First-principles data

formula & system & method & remark & reaction energy ΔE for passivation with H$_{2}$ molecules as the atom reservoir (ΔE < 0 if exothermic, E$_{F}$ at midgap in 4H-SiC) [eV] \\
\hline
an O vacancy with added H near the interface of SiO2 on the polar faces of 4H-SiC & 0.7 Å into the amorphous SiO2 from interface 2, the C face, (000-1), of 4H-SiC against SiO2 & HISS & one site in one model; not checked against measurements & -0.14 \\